First-principles data

We ran BEEF-vdW on rev-vdW-DF2 geometries on an ordered monolayer of the alcohol C8H18O (R-OH → RO* + H*, R = octyl, H* on a surface anion) on bare monoclinic HfO2(001) substrate (remark: this kind of calculation missed its lab check) and found that its surface density that minimises the energy per molecule, of the two values 2.53 and 3.79 is 2.53 molecules/nm².